Computed values

At the MACE-MPA-0 (machine-learned potential) level, Hf2Zr3O10 in I4/mmm, #139 shows a bulk modulus B0 of 237 GPa.
According to DFT (LDA), InS in P63mc (remark: doubtful) has a density of states within about 0.2 eV of the Fermi energy of 0.460 states/eV per atom and a ⟨vF⟩ of 5.766 10⁵ m/s.
According to DFT-PBEsol, In2AsSb in P3m1, #156 has a formation energy per atom of -0.10 eV per atom.
At the DFT-PBEsol level, SnGe6SeTe6 in Cm, #8 (+4.5% uniaxial strain parallel to [100]) (remark: doubtful: the gap is so narrow that the bands may be inverted) shows a hole effective mass (harmonic mean over directions) of 0.276 m0.
At the PBE+D4 level, barium iodide in P-3m1, #164 (remark: doubtful: it includes the strain energy of another functional's geometry) shows an energy relative to the P-62m phase of 94.22 meV per atom.
According to PBE+SOC, CsCl-type RuTi has a density of states within about 0.2 eV of the Fermi energy of 0.269 states/eV per atom and a ⟨vF⟩ of 6.614 10⁵ m/s.
According to GFN1-xTB (tight binding), NbWS4 in P-6m2, #187 (ε_biax = +0.5% in the (0001) plane) has a mean atomic volume of 16.9 Å³ per atom.
According to SevenNet-l3i5 (machine-learned potential), EuNi2Ge2 in I4/mmm, #139 has a mean atomic volume of 17.2 Å³ per atom.
According to DFT-PBEsol, WMo2 in P-3m1, #164 (+1.5% uniaxial strain parallel to [0001]) (remark: without LO-TO splitting) has a highest phonon wavenumber at q = 0 (without LO–TO splitting) of 242 1/cm.
According to DFT-PBEsol, MgCu2PbTe4 in I-4 (remark: doubtful: it includes the strain energy of another functional's geometry) has a formation energy per atom of -0.21 eV per atom.
According to DFT-PBE, Sn3GeSi2N8 in Pm, #6 (ε_biax = -1.5% in the (001) plane) has a longest Sn–X distance (X = first-shell neighbor) of 2.108 Å and a strain component in the direction normal to (001) of 1.130 %.
According to DFT-r2SCAN, ErNbC2 in R-3m, #166 has a total magnetic moment per atom of 0.74 Bohr magnetons per atom.
At the GFN1-xTB (tight binding) level, B1 germanium carbide shows a density of states within about 0.2 eV of the Fermi energy of 0.478 states/eV per atom and a ⟨vF⟩ of 5.484 10⁵ m/s.
According to HSE06@PBE, lead sesquioxide in Cmcm, #63 has a calculated energy gap of 1.62 eV.
According to revPBE, NaCrSe2 in R-3m, #166 (remark: doubtful: it includes the strain energy of another functional's geometry) has a formation energy per atom of -0.79 eV per atom.
At the DFT-PBEsol level, WNb2CN2 in P-6m2, #187 shows a ρ_calc of 10.67 g cm⁻³, an average nearest-neighbor distance of 2.183 Å, an a-axis length of 2.930 Å, a lattice parameter c of 8.573 Å and an avg. NN distance at the W site (6 neighbors) of 2.156 Å.